r2SCAN gives tetragonal Co7AsP3 (I4/mmm, tetragonal) a magnetic moment of 0.00 μB/atom. r2SCAN predicts that monoclinic wolframite scandium niobate has a mean atomic volume of 11.6 A^3/atom. r2SCAN gives monoclinic Ba3Sr9Bi4I4Br8(021) surface (C2, monoclinic) a surface energy per unit area of 0.24 J/m2. r²SCAN+rVV10 predicts that PtSbAs (P213) has a crystal density of 10.72 g/cm^3, a decomposition energy (negative if stable) of 18 meV/atom and a cohesive energy per atom of 4.54 eV atom⁻¹. r2SCAN gives cubic nickel tin boride (Ni20Sn3B6) (Fm-3m, cubic) a crystal density of 8.95 g/cm^3, a cohesive energy per atom of 5.08 eV atom⁻¹ and a DOS(E_F) of 0.655 per eV per atom. HSE06 gives rhombohedral Ge10Si7 (R-3m, rhombohedral) a magnetic moment of 0.00 μB/atom. r²SCAN+rVV10 predicts that gamma-indium(III) selenide has a crystal density of 5.36 g/cm^3, a decomposition energy (negative if stable) of -20 meV/atom and a cohesive energy per atom of 3.35 eV atom⁻¹. In the lab, In2Se3 (orthorhombic) shows a density of 5.67 g/cm³. In the lab, In2Se3 (phase not stated) shows a cohesive energy of 3.05 eV per atom (heats of formation). PBEsol predicts that the (110) surface of cubic platinum aluminum silicide (PtAlSi) (F-43m, cubic) has a surface energy per unit area of 1.55 J/m2. HSE06 predicts that triclinic K5LiIn2NHS5 (P1, triclinic) has a calculated E_g^dir of 3.32 eV and a calculated band gap with SOC of 3.32 eV. r2SCAN gives Zr2AgH3 (P-3m1) an E_form of -0.41 eV atom⁻¹. r2SCAN gives rhombohedral ScNi3Cu2 intermetallic (R3m, rhombohedral) (slab: large) (remark: −0.27 eV on another face) a N adsorption energy (r2SCAN) of -0.97 eV. r2SCAN gives trigonal ytterbium carbide (Yb2C) (P-3m1, trigonal) an E_form of -0.11 eV atom⁻¹.